{"compound": "a free-standing (100) film of 6 cation layers cut from polar orthorhombic (Pca21) HfO2", "system": "polar axis c, 1×2 cell, bare, doped with 1 Ba for Hf and 1 O vacancy per 51 Å² cell, dopants in the outermost cation layer", "method": "r2SCAN+rVV10", "remark": "this method missed its lab check; the doped film is only metastable", "E_seg for Ba from the film centre, negative if favourable [eV per Ba]": -3.111}